First-principles data

formula	symmetry	theory	energy separation between the two highest valence bands [eV]
F₆MgNaTl	P4₂nm	r2SCAN	0.00
RbBaPSe4	P21/m	r2SCAN+rVV10	0.13
barium zirconate (BaZrO₃)	I4/mcm	r2SCAN	0.00
TlAlV2O8	C2/m	r2SCAN	0.31
AgAuS	P21/m	r2SCAN+rVV10	0.40
NbOsSb	F4̄3m	r2SCAN	0.00
tribarium diantimonide (Ba₃Sb₂)	I4̄2d	r2SCAN+rVV10	0.00
BaHf₂O₇Sr₂	I4/mmm	r2SCAN	0.00
La4N2Te3	Pnma	r2SCAN+rVV10	0.00
AlMnSi	Pnma	r2SCAN	0.00
KSSeY	R3m	r2SCAN+rVV10	0.00
LaLi₃Sb₂	P3̄m1	r2SCAN	0.07